Computed values

HfZrSi2O8 (I-4m2) was studied in PBE, where its V/N equals 11 Å^3/atom.